Calculated properties

* P42/nmc tetragonal Hf0.5Zr0.5O2, Gd on 6.25% of cation sites, compensating O vacancies on 1.56% of O sites, epitaxial constraint: polar phase (001), biaxial strain +2%, orientation of lowest energy for this phase, 1 SQS, Hf15Zr15Gd2O63: r²SCAN+rVV10 (remark: the tetragonal cell is distorted, and is tetragonal only on average) mean Born effective charge of Gd 3.94 e, mean Born effective charge of Hf 5.08 e, mean Born effective charge of Zr 5.16 e, mean Born effective charge of O -2.56 e
* Al(CH3)2(a) + MoF5(a) → Al(CH3)2F(a) + MoF4(a) on a Mo(110) surface: harmonic transition-state theory on RPBE//rev-vdW-DF2 (remark: a pose with a barely broken bond is lower; only an estimate, as no saddle converged) log10 of the backward rate constant in s⁻¹ (300 °C, per site at unit coverages) 3.3